Computed values

According to DFT (PBE), AlGa3N4 (Amm2) has a mean atomic volume of 12 Å^3/atom.